Calculated properties

PET-OMAD-S (machine-learned potential) predicts that a neutral W vacancy in ordered W0.5Mo0.5Rh in Pmm2 (relative to the pure elements, supercell of 32 atoms) has a defect formation energy of 2.5 eV.